Formula	Space group	System	Theory	Remark	Result
gamma-brass Co2Zn11	-	-	GGA-PBEsol	doubtful	density of states within about 0.4 eV of the Fermi level 0.413 states/eV per atom
Ta6S6AsSe5	Cm	far pair	r2SCAN+D3(BJ)-ATM	-	density of states within about 0.4 eV of the Fermi level 0.649 states/eV per atom; interaction energy of the pair (negative for attraction) -0.064 eV